We ran DFT (r2SCAN) on Au5In4Sn (space group I4/m) and found that its abs. cross section per particle volume (small sphere in water, 400–700 nm) is 6.6 μm²/μm³ and its abs. cross section per particle volume (small sphere in water, 700–1350 nm) is 2.0 μm²/μm³.